Calculated properties

HSE06 run on TiNiSnS3, freestanding sheet finished: mean density of states in a window of roughly ±0.4 eV centred on E_F = 0.190 states/eV per atom
r2SCAN run on Sr2PdZn5 (P21/m), Ga-for-Zn substitution (3-fold site), 1-in-20 replacement finished: mean density of states in a window of roughly ±0.4 eV centred on E_F = 0.447 states/eV per atom
r2SCAN+rVV10+SOC run on ZrSi2 (C2/c) finished: mean density of states in a window of roughly ±0.4 eV centred on E_F = 0.254 states/eV per atom
HSE06 run on Ti8Ga4CN3 (P-3m1), Al-for-Ga substitution (site 1 of 2), dopant: Al, 25% finished: mean density of states in a window of roughly ±0.4 eV centred on E_F = 0.294 states/eV per atom
HSE06 run on Ca2PtGe3 (P6/mmm), Al-for-Ge substitution, 1-in-12 replacement finished: mean density of states in a window of roughly ±0.4 eV centred on E_F = 0.251 states/eV per atom
HISS run on IrGe4 (P3121), Y-for-Ir substitution, 1-in-6 replacement finished: mean density of states in a window of roughly ±0.4 eV centred on E_F = 0.209 states/eV per atom
r2SCAN run on Ni6CuGe (P-6m2), neutral He interstitial, 24-atom cell finished: mean density of states in a window of roughly ±0.4 eV centred on E_F = 0.877 states/eV per atom, spin polarization around the Fermi energy = -47.01 %, net spin magnetisation per cell = 6.147 μB, max. atomic spin moment m_s = 0.387 μB
HSE06 run on ordered CrTeBr0.5I0.5, freestanding sheet finished: mean density of states in a window of roughly ±0.4 eV centred on E_F = 0.108 states/eV per atom, spin polarization around the Fermi energy = 73.94 %, max. atomic spin moment m_s = 3.343 μB
HISS run on Ti5Ga11 (P4mm), Nb-for-Ti substitution (site 5 of 5), dopant: Nb, 20% finished: mean density of states in a window of roughly ±0.4 eV centred on E_F = 0.242 states/eV per atom
PBEsol run on YScSb2 (R-3m), Ba-for-Y substitution, 1-in-7 replacement finished: mean density of states in a window of roughly ±0.4 eV centred on E_F = 0.235 states/eV per atom
BEEF-vdW run on TiCuAl6 (Cmmm), neutral Cu-on-Ti antisite, 32-atom cell finished: mean density of states in a window of roughly ±0.4 eV centred on E_F = 0.395 states/eV per atom
PBEsol run on Y5AuSe4 (I4/m) finished: mean density of states in a window of roughly ±0.4 eV centred on E_F = 0.446 states/eV per atom
LDA run on V6PtGa (Pm-3) finished: mean density of states in a window of roughly ±0.4 eV centred on E_F = 1.262 states/eV per atom
r2SCAN run on AgZnGa (P3m1), Al-for-Ga substitution, 1-in-9 replacement (remark: doubtful) finished: mean density of states in a window of roughly ±0.4 eV centred on E_F = 0.329 states/eV per atom
LDA run on ZrTe (P-6m2), Ca substituting for Zr, 12.5% Ca finished: mean density of states in a window of roughly ±0.4 eV centred on E_F = 0.631 states/eV per atom
r2SCAN run on ordered Hf0.75Zr0.25N (C2/c) finished: mean density of states in a window of roughly ±0.4 eV centred on E_F = 0.292 states/eV per atom
PBEsol run on Sr2Au3Ga6 (P31m), neutral Au vacancy, 33-atom cell finished: mean density of states in a window of roughly ±0.4 eV centred on E_F = 0.418 states/eV per atom
LDA run on Pt4Cd3Al (Fmmm) finished: mean density of states in a window of roughly ±0.4 eV centred on E_F = 0.261 states/eV per atom
PBEsol+SOC run on MnIr3Al2 (P4/mmm), Pb-for-Al substitution, 1-in-8 replacement finished: mean density of states in a window of roughly ±0.4 eV centred on E_F = 0.418 states/eV per atom, net spin magnetisation per cell = 0.101 μB, max. atomic spin moment m_s = 3.636 μB, largest orbital moment magnitude on any atom = 0.058 μB
rVV10 run on Ta2NbMoSe8 (Imm2), neutral Ta-site vacancy, calculated in a cell of 24 atoms finished: mean density of states in a window of roughly ±0.4 eV centred on E_F = 0.559 states/eV per atom
PBEsol run on Sr2Pd3ZnSi4 (C222), Ga-for-Si substitution (site 3 of 3), 1-in-12 replacement finished: mean density of states in a window of roughly ±0.4 eV centred on E_F = 0.411 states/eV per atom
r2SCAN run on MgRuNi2C (P4/mmm), Fe-for-Ru substitution, 1-in-6 replacement (remark: doubtful: the average over energy may be far from the value at the Fermi level itself, and can even change the other way) finished: mean density of states in a window of roughly ±0.4 eV centred on E_F = 0.420 states/eV per atom
PBEsol run on TiTa2VSi8 (C2), neutral Ti-on-Si antisite defect (next to 2 Si, 4 Ta and 2 V), calculated in a cell of 36 atoms finished: mean density of states in a window of roughly ±0.4 eV centred on E_F = 0.471 states/eV per atom
PBEsol run on Bi2SbTe4 (Imma) finished: mean density of states in a window of roughly ±0.4 eV centred on E_F = 0.371 states/eV per atom, formation energy referenced to the Cmmm phases of Bi3Te4 and Sb3Te4 = -1.976 meV per atom